First-principles data

With r2SCAN+rVV10, we obtain for the band of the C-C stretch of CH bonded to two C and Hf (mixed with the bend of CH bonded to two C and Hf; the highest in wavenumber of 3 such; 2 modes per cell) at the reacting site after the step O-H* + Hf(MeCp)2Me(OMe) → O-Hf(MeCp)2(OMe)* + CH4 on (101)-oriented alpha-cristobalite SiO2 with 4.9 Q3 Si-OH surface sites per nm² (1.6 nm² cell) (remark: the product may have lower forms) an average bond length for the stretching mode of 1.415 angstrom, a bond-parallel Cartesian force constant k∥ between the two bonded atoms of 28.6 eV/Å² and a contrib. of named motion to band of 38 %. Calculations on the band of the symmetric C-H stretch of CH3 bonded to Al (2 modes per cell) at the reacting site after the step Si-H* + AlMe3 → Si-AlMe2* + CH4 on dimerized Si(100) slab (2×1 reconstruction, one terminal H per dimer atom) (1.2 nm² cell) with DFT-PBEsol (remark: the product may have lower forms) yield an average bond length for the stretching mode of 1.106 angstrom.